crystal & system & functional & remark & result \\
\hline
the reaction MoF5* + B* → MoF4* + BF* on Mo(110) precovered with 23.2 B per nm² & 1.12 nm² cell & optB88-vdW//rev-vdW-DF2 & the same calculation in rev-vdW-DF2 missed its lab check on clean surfaces' barriers; an adsorbed state may be short-lived; a ligand has nearly left the adsorbed molecule; the barrier may be too high, as the path starts above the reactants' lowest state; only an estimate, as no saddle converged & activation energy of the reverse reaction from the separately adsorbed products 2.57 eV \\
AlCl overlayer on Ru(0001) & in-plane cell area 1.02 nm² & RPBE//rev-vdW-DF2 & not checked against measurements; at best metastable in rev-vdW-DF2 & mean adsorption energy per adsorbate at 11.8 per nm² (negative values mean binding) -2.12 eV \\